Computed values

hexagonal La2O3 in P-3m1, (0001)-oriented surface, 18.6 Å thick layer by revPBE => E_vac − E_VBM 5.26 eV
Nb2W3Mo2 in C2/m, (100) surface, 9.9 Å film by PET-OMat-S (machine-learned potential) => surface energy 2.95 J/m²
HfSiO4 in Cmmm, (010) surface, 12.9 Å film by r²SCAN => EA 5.37 eV
cotunnite-type ZrO2 by r²SCAN => formation energy per atom -3.66 eV per atom [experiment: ZrO2 (baddeleyite, P21/c): formation enthalpy = -1097.5 kJ/mol, or -3.7915 eV/atom (298.15 K)]
Ga2 Mn1 Ti1 in Pmmm, (110)-oriented surface, 4.4 Å thick layer by PBEsol => average nearest-neighbour interatomic distance 2.636 Å, vertical distance between the film's topmost and bottommost nuclei 2.434 Å, smallest interatomic separation 2.624 Å
Ruddlesden-Popper Ba2ZrO4, neutral Zr vacancy, supercell of 35 atoms by PBE => total magnetic moment per cell 4 μB, maximum local spin moment 0.537 μB
Al1 As1 P1 Y1 in Pmm2, Te on the P site, 1 out of 8 by r²SCAN => unit-cell edge length a 4.136 Å, b-axis lattice constant 4.163 Å, c-axis lattice parameter 6.320 Å, average distance from the impurity site to the 4 nearest atoms 2.883 Å, volumetric strain based on volume per atom 1.748 %
Ir1 Si2 Ti1 in P2_1/m, (001)-oriented surface, 18.1 Å thick layer by LDA => DOS within ~0.2 eV of EF 0.538 states/eV per atom
Al1 In3 P2 Sb2 in R3m, neutral antisite In on the P sublattice (next to 3 Al and 1 In), supercell of 32 atoms by PBEsol => average outward relaxation of the first-neighbor shell around the defect 0.096 Å, largest host-atom relaxation distance 0.207 Å
LiFeP in P4/nmm by PBEsol => DOS within ~0.4 eV of EF 0.548 states/eV per atom
LiH2N in Fddd by r²SCAN => average high-frequency dielectric constant 2.594, static refractive index n(0) averaged over directions 1.611
Ge2 Si2 Ta1 W1 in Amm2, (010)-oriented surface, 9.3 Å thick layer by r²SCAN (remark: doubtful: it includes the strain energy of another functional's geometry) => surface energy 2.05 J/m²